Simulation summary

The (110) facet of Ti-Co-Cu compound TiCoCu₂ (space group Pmmm, no. 47) (t_film = 6.5 Å) was studied in GGA-PBE, where its ⟨d_NN⟩ equals 2.415 Å, its slab thickness d between the centres of the outermost atoms equals 4.564 Å and its shortest interatomic distance equals 2.379 Å.
Within GGA-PBEsol, marcasite FeTe₂ (001) (space group Pnnm, no. 58) (t_film = 3.8 Å) is found to have a ⟨d_NN⟩ of 2.388 Å, a slab thickness d between the centres of the outermost atoms of 2.437 Å and a shortest interatomic distance of 2.388 Å.